Calculated properties

r2SCAN+rVV10 gives the trigonal Te (10-11) surface (outermost layer Te, subsurface Te and Te) a work function of 4.80 eV. In experiments on Te (P3121), the work function is 4.73 eV (approximate, photoelectric threshold). r²SCAN predicts that the α-CeIr2Si2 (101) surface (outermost layer Si, subsurface Ir) has a work function of 4.84 eV. r²SCAN predicts that the (101) surface of Sc4TiN5 (I4/mmm) (ending in half a plane of N over Sc, N, Sc, N and Ti) has a work function of 3.08 eV. r²SCAN gives the skutterudite YRu4P12 (211) surface (outermost layer P, subsurface YRu (out of YRu2) and P) a work function of 4.43 eV.